DFT results

crystal & symmetry & system & functional & result \\
\hline
ordered Na$_{0.5}$Li$_{0.5}$TaO$_3$ & Pmm2 & - & GGA-PBE & conduction-band effective mass 0.47 m_0 \\
intermetallic NiCuAl$_2$ & P4/mmm & (001) in-plane biaxial strain of +2% & GGA-PBE & density of states within about 0.2 eV of the Fermi energy 0.261 states/eV per atom; E$_{strained}$ − E$_{unstrained}$ 4.268 meV/atom; average in-plane stress (σ$_{xx}$ + σ$_{yy}$)/2 (tensile > 0) 2.581 GPa \\